Relaxed structures from a DFT study of perovskite BaTiO3 with 1 C for Ti in 8 formula units; stress-free

They can include metastable forms, forms that only their symmetry keeps from distorting, and reference structures, such as a clean host or a free molecule. Many lattices were held, and may come from another functional. Learned potentials proposed many of the starting structures, and made any amorphous part.

A crystal, started in the perovskite structure (Ba8Ti7CO24), loosely relaxed in PBEsol with the lattice free:
{"group": "Cm", "cell": {"a": 11.433, "b": 11.287, "c": 7.96, "beta": 90.85}, "sites": [["Ba", "2a", 0.4806, 0, 0.0162], ["Ba", "2a", 0.4916, 0.5, 0.5035], ["Ba", "2a", 0.494, 0.5, 0.9908], ["Ba", "2a", 0.497, 0, 0.499], ["Ba", "4b", 0.248, 0.2486, 0], ["Ba", "4b", 0.2488, 0.2558, 0.5029], ["C", "2a", 0.1782, 0.5, 0.8217], ["O", "2a", 0.2407, 0.5, 0.9587], ["O", "2a", 0.2493, 0, 0.0054], ["O", "2a", 0.2525, 0, 0.5017], ["O", "2a", 0.2549, 0.5, 0.4735], ["O", "4b", 0.0071, 0.2533, 0.9972], ["O", "4b", 0.0091, 0.2545, 0.4966], ["O", "4b", 0.1281, 0.123, 0.2518], ["O", "4b", 0.129, 0.3758, 0.2394], ["O", "4b", 0.1345, 0.1273, 0.7478], ["O", "4b", 0.1403, 0.4008, 0.7599], ["O", "4b", 0.3785, 0.1292, 0.2524], ["O", "4b", 0.3806, 0.3739, 0.2366], ["O", "4b", 0.382, 0.1224, 0.7493], ["O", "4b", 0.3897, 0.364, 0.7455], ["Ti", "2a", 0.2346, 0, 0.249], ["Ti", "2a", 0.2406, 0.5, 0.2582], ["Ti", "2a", 0.2432, 0, 0.7411], ["Ti", "4b", 0.4899, 0.2507, 0.7541], ["Ti", "4b", 0.4924, 0.2495, 0.2522]]}

A crystal, started in the perovskite structure (Ba8Ti7CO24), relaxed in PBEsol with the lattice free:
{"group": "R3m", "cell": {"a": 11.26, "c": 14.04}, "sites": [["Ba", "3a", 0, 0, 0.4922], ["Ba", "3a", 0, 0, 0.9815], ["Ba", "9b", 0.0013, 0.5007, 0.4977], ["Ba", "9b", 0.0073, 0.5036, 0.9976], ["C", "3a", 0, 0, 0.1778], ["O", "9b", 0.0663, 0.1327, 0.1734], ["O", "9b", 0.0822, 0.1644, 0.669], ["O", "9b", 0.1712, 0.0856, 0.8348], ["O", "9b", 0.1808, 0.0904, 0.3445], ["O", "18c", 0.08, 0.4117, 0.174], ["O", "18c", 0.0875, 0.4193, 0.6722], ["Ti", "3a", 0, 0, 0.7363], ["Ti", "9b", 0.1669, 0.3338, 0.5767], ["Ti", "9b", 0.1674, 0.3348, 0.0741]]}

A crystal, started in the perovskite structure (Ba8Ti7CO24), relaxed in r2SCAN+rVV10 with the lattice free:
{"group": "R3m", "cell": {"a": 11.302, "c": 14.089}, "sites": [["Ba", "3a", 0, 0, 0.4925], ["Ba", "3a", 0, 0, 0.9819], ["Ba", "9b", 0.0009, 0.5005, 0.498], ["Ba", "9b", 0.0073, 0.5037, 0.9976], ["C", "3a", 0, 0, 0.1783], ["O", "9b", 0.0659, 0.1318, 0.1736], ["O", "9b", 0.0819, 0.1638, 0.6691], ["O", "9b", 0.1718, 0.0859, 0.835], ["O", "9b", 0.1816, 0.0908, 0.3443], ["O", "18c", 0.08, 0.4122, 0.1739], ["O", "18c", 0.0873, 0.4195, 0.6722], ["Ti", "3a", 0, 0, 0.7358], ["Ti", "9b", 0.167, 0.334, 0.5764], ["Ti", "9b", 0.1675, 0.3349, 0.0739]]}

A crystal, started in the perovskite structure (Ba8Ti7CO24), relaxed in LDA with the lattice free:
{"group": "R3m", "cell": {"a": 11.148, "c": 13.853}, "sites": [["Ba", "3a", 0, 0, 0.4927], ["Ba", "3a", 0, 0, 0.9817], ["Ba", "9b", 0.0012, 0.5006, 0.4987], ["Ba", "9b", 0.0075, 0.5037, 0.9983], ["C", "3a", 0, 0, 0.1784], ["O", "9b", 0.0666, 0.1333, 0.1735], ["O", "9b", 0.0825, 0.1651, 0.6678], ["O", "9b", 0.1703, 0.0852, 0.8335], ["O", "9b", 0.1807, 0.0904, 0.3436], ["O", "18c", 0.0801, 0.4109, 0.1731], ["O", "18c", 0.0883, 0.4194, 0.6714], ["Ti", "3a", 0, 0, 0.7382], ["Ti", "9b", 0.167, 0.334, 0.5789], ["Ti", "9b", 0.1679, 0.3358, 0.0761]]}
